DFT results

| crystal | symmetry | system | method | lowest optical phonon at the zone centre (negative if imaginary) [cm⁻¹] |
|---|---|---|---|---|
| titanium aluminide | P4/mmm, No. 123 | lattice parameters set to MnAl values | PBEsol | 441.9 |
| IrAgRb2Cl6 | I4/m, No. 87 | - | PET-MAD-S 1.6 (machine-learned potential) | 41.35 |